| Crystal | Space group | Case | Functional | Result |
|---|---|---|---|---|
| Ge | - | substitutional Si atom paired with a substitutional N atom | r2SCAN | binding energy (positive if they attract) (N_Ge(+1) + Si_Ge(0) → N_Ge–Si_Ge(+1)) 0.13 eV; binding energy (positive if they attract) (N_Ge(0) + Si_Ge(0) → N_Ge–Si_Ge(0)) 0.31 eV; binding energy (positive if they attract) (N_Ge(-1) + Si_Ge(0) → N_Ge–Si_Ge(-1)) 0.42 eV |
| CaNiAl6(001) slab | P4/mmm, No. 123 | top layer a half layer of Ca, then Al | r2SCAN | tensile surface stress averaged over directions 2.6 N/m |